[DFT (r2SCAN)] RhPt12Cu3 (space group P4/mmm): calculated energy band gap = 0.00 eV